Calculated properties

rVV10 gives GeSb2SeTe3 [R3m] (-0.5% biaxial strain in the (0001) plane) an a of 4.268 Å, a c lattice constant of 41.49 Å, a crystal density of 5.921 g/cc, an average nearest-neighbour interatomic distance of 2.966 Å, a minimum first-shell coordination distance d_min of Sb of 2.876 Å and a first-shell Sb bond distance (max.) of 3.227 Å.